* Mg2S3Se3SnZn3 [No. 157]: DFT (PBE) mean atomic volume 24.7 Å³/atom
* AlHg2Pd [No. 6]: DFT (PBEsol) mean atomic volume 18.9 Å³/atom